Crystal & Space group & Case & Method & Remark & Result & measured \\
\hline
RuIr$_2$Co$_2$ & - & (0001) surface slab, around 10 Å in thickness, indices relative to the ordered structure's axes, outermost Ir exchanged for Cu & PBEsol+SOC & - & work function Φ 4.6 eV & - \\
(001) Ta$_3$Zn$_2$N surface & P4$_1$32, cubic & slab thickness = 5.2 Å & r²SCAN & - & ionisation energy 3.9 eV & - \\
Ga$_6$AlAs$_5$Sb$_2$ & R3m, rhombohedral & - & PBEsol0 & - & computed maximum gap around the Fermi energy 0.909 eV; computed HOMO-LUMO gap 0.909 eV & - \\
(0001) Pt$_3$Pd surface & P6$_3$/mmc, hexagonal & slab thickness = 7.0 Å & r²SCAN & - & density of electronic states g(E) within roughly 0.2 eV on either side of the Fermi level 1.843 states/eV per atom & - \\
MnAg4Au4Cu2 & Cm & - & PBEsol & - & net magnetization 0.4 μ_B/atom & - \\
InGa$_3$Al$_2$As$_2$Sb$_4$ & P1, triclinic & - & HSE06 & - & strong-absorption edge at α = 10 × 10⁴ cm⁻¹ 2.088 eV; optical reflectance for 589 nm light 38.53 %; n at 589 nm 4.212; extinction coefficient at 589 nm 0.492; n at 193 nm 1.126; extinction coefficient at 193 nm 2.595 & - \\
brownmillerite Ca$_2$MnAlO$_5$ & - & - & r²SCAN & - & density of electronic states g(E) within roughly 0.4 eV on either side of the Fermi level 0.072 states/eV per atom; spin polarisation of the electronic states near the Fermi level 100 %; maximum atom-resolved spin moment 3.472 μ_B & - \\
Cd7Se6Te & R3m & Ag substituting for Cd (site 5 of 7), 1 in 21 & HSE06 & - & computed HOMO-LUMO gap 0.000 eV & - \\
CuGaCl$_2$I$_2$ & P1, triclinic & Se$_{\mathrm{Cl}}$ defect (site 1 of 2), 1 in every 12 substituted & HSE06 & - & computed maximum gap around the Fermi energy 2.086 eV; computed HOMO-LUMO gap 1.409 eV; total magnetization of the cell 1 μ_B; maximum atom-resolved spin moment 0.384 μ_B & - \\
Hf6ZnSn2 & - & (10-10) film, about 13 Å thick (on the ordered crystal's own axes), with In for the outermost Sn & PBEsol & - & computed band gap 0.0 eV & - \\
V$_4$Co$_3$Os & Im$\bar{3}$m, cubic & - & r²SCAN & - & net magnetization 0.8 μ_B/atom & - \\
YZrN2 & R-3m & Ti substituting for Zr, 1 in 7 & BEEF-vdW & doubtful: it includes the strain energy of another functional's geometry & ΔE$_{sub}$ 0.7 eV & - \\
AuNbS$_3$ & Cmcm, orthorhombic & neutral S$_{\mathrm{i}}$ defect, supercell size: 30 atoms & PBEsol & - & density of electronic states g(E) within roughly 0.4 eV on either side of the Fermi level 0.241 states/eV per atom & - \\
(110) TaPtZn$_2$ surface & P4mm, tetragonal & slab thickness = 6.0 Å & HSE03+SOC & doubtful: it includes the strain energy of another functional's geometry & specific surface energy 1.8 J m-2 & - \\
MgNiSi$_3$ & C2/m, monoclinic & - & PBEsol+DMFT & - & maximum long-time d-shell magnetic moment in the paramagnetic phase 0.019 μ_B; maximum short-time (τ = 0) d-shell moment 0.922 μ_B & - \\
(100) TaTi$_2$Si$_3$ surface & P2/m, monoclinic & slab thickness = 11.2 Å & r2SCAN+SOC & doubtful & density of electronic states g(E) within roughly 0.2 eV on either side of the Fermi level 0.585 states/eV per atom & - \\
(11$\bar{2}$0) Pb$_4$CdSTe$_4$ surface & R$\bar{3}$m, rhombohedral & slab thickness = 6.6 Å & PBEsol & - & electron affinity 4.4 eV & - \\
In$_3$Ga$_2$AsSb$_4$ & P1, triclinic & Si$_{\mathrm{In}}$ defect (next to 1 As and 3 Sb), 1 in every 9 substituted & r²SCAN & - & unit cell dimension a 4.408 Å; b-axis lattice constant 6.286 Å; unit-cell edge length c 11.78 Å; avg. dopant–NN distance (4 neighbors) 2.595 Å; relative variation of the volume per atom -0.745 % & - \\
Ti$_2$WNi & P4/mmm, tetragonal & - & LDA & - & computed band gap 0.0 eV & - \\
Mg$_4$ZnCdO$_6$ & Pm, monoclinic & - & SevenNet-l3i5+D3(BJ) (machine-learned potential) & - & formation energy per atom -2.3 eV atom⁻¹ & - \\
spinel Mg$_2$VO$_4$ & - & Zr$_{\mathrm{V}}$ defect, 1 in every 4 substituted & HSE06 & - & total magnetization of the cell 3 μ_B; maximum atom-resolved spin moment 0.958 μ_B & - \\
In$_4$GaAl$_2$As$_7$ & R3m, rhombohedral & neutral F$_{\mathrm{i}}$ defect, 42-atom supercell, elemental reference states & r²SCAN & - & E$_f$ -2.1 eV & - \\
(110) SrCaO$_2$ surface & P4/mmm, tetragonal & slab thickness = 22.3 Å & LDA & - & computed band gap 3.0 eV & - \\
(111) simple cubic Po surface & - & slab thickness = 11.4 Å & HSE12s & - & computed band gap 0.0 eV & bulk Po (Pm-3m): band gap = 0 eV (metallic, no gap) \\
Rh$_4$As$_4$TeSe$_3$ & R3, rhombohedral & - & PBEsol & - & aggregate compressional wave velocity V$_P$ 5.599 km/s; v$_t$ (polycrystal) 3.207 km/s; Θ$_D$ (elastic) 405.9 K & - \\
(10$\bar{1}$0) Nb$_2$V$_3$Al surface & P6$_3$/mmc, hexagonal & slab thickness = 8.4 Å & HSE06 & - & computed band gap 0.0 eV & - \\
MgZn3Se2TeS & Cm & - & PET-OMat-S (machine-learned potential) & - & bulk modulus B$_0$ 51 GPa & - \\
Sc$_4$BiSb$_2$ & I$\bar{4}$2d, tetragonal & neutral Va$_{\mathrm{Bi}}$ defect, supercell size: 28 atoms & optB88-vdW & - & density of electronic states g(E) within roughly 0.4 eV on either side of the Fermi level 1.119 states/eV per atom & - \\
ZrTiCu & Cm, monoclinic & - & PET-OMat-S (machine-learned potential) & - & average volume per atom 17 Å³/atom & - \\
TaWS2Te2 & P-6m2 & Bi substituting for Te, 1 in 8 & HSE12 & - & density of electronic states g(E) within roughly 0.4 eV on either side of the Fermi level 0.327 states/eV per atom & - \\
Ta2O5 & Cmmm & - & HSE06 & - & unit cell dimension a 3.836 Å; b-axis lattice constant 13.02 Å; unit-cell edge length c 3.849 Å & - \\
Zr$_2$Ti$_2$CrN$_5$ & I4mm, tetragonal & neutral Va$_{\mathrm{Ti}}$ defect (site 1 of 2), 50-atom supercell, elemental reference states & r2SCAN+rVV10 & not the ground state & E$_f$ 3.5 eV & - \\